Calculations on NiAs-type ScTe (space group P63/mmc) (-1.6% [11-20] uniaxial strain) with GGA-PBEsol yield a volume of 24 Å³ per atom.
Calculations on Bi2AlS4I (space group C2/m) with HSE yield a computed band gap of 2.2 eV.
Calculations on GaNiRhZn (space group F-43m) ((110)-plane biaxial strain: +3.6%) with OFR2 yield a density of states within about 0.2 eV of the Fermi level of 0.440 states/eV per atom, a mean Fermi velocity of 5.020 10⁵ m/s, an energy relative to the unstrained cell of 21.39 meV/atom and a mean in-plane stress, positive in tension of 7.790 GPa.
Calculations on BiO4Sc (space group Cmmm) with r²SCAN yield a hole mass (harmonic mean over directions) of 1.659 m_e and a median energy of the optical transitions of 6.583 eV.
With r²SCAN, we obtain for BiFeO (space group R-3m) a density of states within about 0.2 eV of the Fermi level of 0.530 states/eV per atom and a largest spin moment on one atom of 3.732 μB.
Calculations on ordered PbS0.25Te0.75 (space group R-3m) ((0001)-plane biaxial strain: -1.5%) with GFN1-xTB (tight binding) yield a volume of 28 Å³ per atom.
Calculations on BiSbU (space group P4/nmm) ((100)-plane biaxial strain: +1.2%) with GGA-PBEsol yield a lattice constant c of 8.749 Å, a density of 11.47 g/cm³, a mean distance to the nearest neighbour of 3.083 Å, a shortest distance from Bi to its first shell of neighbours of 3.069 Å, a longest distance from Bi to its first shell of neighbours of 3.807 Å and a strain normal to the (100) plane of -1.391 %.
With GGA-PBEsol, we obtain for Nb5Mo (space group P-3m1) a bulk modulus of 196 GPa.
With mBEEF, we obtain for WTaCo3Ir (space group R3m) a computed band gap of 0.0 eV.
With r²SCAN, we obtain for Al2IrMn2PtRh2 (space group P-4m2) (P-4m2 chemical order, 67% hetero-pairs) a lattice constant a of 4.278 Å, a lattice constant c of 6.048 Å, a density of 11.36 g/cm³ and a mean distance to the nearest neighbour of 2.609 Å.
Calculations on BiO6Ru2 (space group P-31m) with GGA-PBEsol yield an elastic constant C44 of 73.81 GPa, a Poisson's ratio (Hill average) of 0.325, a longitudinal speed of sound in a polycrystal of 5.330 km/s, a transverse speed of sound in a polycrystal of 2.715 km/s and an elastic Debye temperature of 390.6 K.
With r²SCAN, we obtain for Al2C2FeV3 (space group P3m1) ((0001) biaxial strain, ε_∥ = +2%, ε_⊥ = 0) a computed band gap of 0.0 eV.
With GGA-PBEsol, we obtain for C2FeY2 (space group C2/m) (AFM, alternating (100) planes) a density of 5.668 g/cm³ and a mean distance to the nearest neighbour of 2.065 Å.
Calculations on MgO8P2Sn (space group C2/m) with HSE yield a lattice constant a of 7.947 Å, a lattice constant b of 5.251 Å, a lattice constant c of 6.606 Å, a density of 4.013 g/cm³, a mean distance to the nearest neighbour of 1.599 Å and a β of the conventional cell of 91.66 °.
Calculations on PtPd2Cu9 (space group I4/mmm) (I4/mmm order with 67% unlike pairs) with EAM (force field) yield a transverse speed of sound in a polycrystal of 1.880 km/s and an elastic Debye temperature of 272.2 K.
With HISS, we obtain for D019 Co3Mo (space group P63/mmc) (-1% [1-100] uniaxial strain) a density of states within about 0.2 eV of the Fermi level of 0.395 states/eV per atom, a spin polarisation near the Fermi level of 17.85 % and a largest spin moment on one atom of 1.973 μB.
Calculations on Hg2MgTe6Zn3 (space group P3m1) ((10-10) biaxial strain, ε_∥ = -3.6%, ε_⊥ = 0) with HSE yield a mean electron effective mass of 0.10 electron masses.
With r²SCAN, we obtain for AsBiCuK4Li (space group Cm) a mean electron effective mass of 0.22 electron masses.
With r²SCAN+rVV10, we obtain for Al2Ru3Si (space group Cmmm) ((100)-plane biaxial strain: +4.5%) a density of states within about 0.2 eV of the Fermi level of 0.596 states/eV per atom.
With PET-MAD-S 1.6 (machine-learned potential), we obtain for CaFLiSe (space group P4/nmm) a lowest optical phonon at the zone centre (negative if imaginary) of 87.16 cm⁻¹.
With GGA-PBEsol, we obtain for BaF6PbSr (space group Imm2) (+2% [100] uniaxial strain) a volume of 18 Å³ per atom.
With GGA-PBEsol, we obtain for Cd6S3Se4Sn (space group Cm) ((001)-plane biaxial strain: -2%) a volume of 21 Å³ per atom.
Calculations on MgSn2O3 (space group C2/m) with HSE06+D3 yield a shortest distance from Mg to its first shell of neighbours of 2.006 Å and a longest distance from Mg to its first shell of neighbours of 2.007 Å.
With SevenNet-0 (machine-learned potential), we obtain for B2Ba2CoO6 (space group R-3m) ((0001)-plane biaxial strain: +2.4%) a volume of 13 Å³ per atom.